1. HgNa₂O₂ (I4/mmm, #139), -3% biaxial strain in the (001) plane: PBE+D3(BJ) (remark: doubtful) mh* (harmonic average over directions) 1.826 mₑ